CsPd2Hg3 [P6/mmm] by PBEsol (remark: metallic, and in good metals electrons carry most of the heat) -> average sound velocity v_m 1.33 km/s, fastest elastic wave speed in any crystal direction 3.40 km/s, speed of the slowest acoustic mode in its slowest direction 0.82 km/s, polycrystalline acoustic impedance 28.6 MRayl, Cahill's glass limit of the phonon thermal conductivity at 300 K 0.34 W/m·K
KInTe2 [I4/mcm] by r2SCAN+rVV10 -> average sound velocity v_m 1.84 km/s, fastest elastic wave speed in any crystal direction 3.49 km/s, speed of the slowest acoustic mode in its slowest direction 1.49 km/s, polycrystalline acoustic impedance 14.2 MRayl, Cahill's glass limit of the phonon thermal conductivity at 300 K 0.32 W/m·K
ordered Hg0.8Cd0.2O [C2] by r2SCAN+rVV10 -> average sound velocity v_m 1.51 km/s, fastest elastic wave speed in any crystal direction 3.32 km/s, speed of the slowest acoustic mode in its slowest direction 1.08 km/s, polycrystalline acoustic impedance 30.0 MRayl, Cahill's glass limit of the phonon thermal conductivity at 300 K 0.48 W/m·K
Rb2PtC2 [P-3m1] by r2SCAN+rVV10 -> average sound velocity v_m 1.56 km/s, fastest elastic wave speed in any crystal direction 8.04 km/s, speed of the slowest acoustic mode in its slowest direction 0.91 km/s, polycrystalline acoustic impedance 18.4 MRayl, Cahill's glass limit of the phonon thermal conductivity at 300 K 0.46 W/m·K